Calculated properties

ScTaC2 (R-3m)
functional: the Boltzmann equation for a metal (r²SCAN, scaled by Ziman's formula, with PBEsol's spin-orbit correction)
phonon-limited resistivity at 77 K by Ziman's formula: 2.05 μΩ cm

Th5Sc3 (Cmmm), spin-orbit: if heavy
functional: the Boltzmann equation for a metal (r²SCAN, scaled by Ziman's formula, with PBEsol's spin-orbit correction)
phonon-limited resistivity at 77 K by Ziman's formula: 19.89 μΩ cm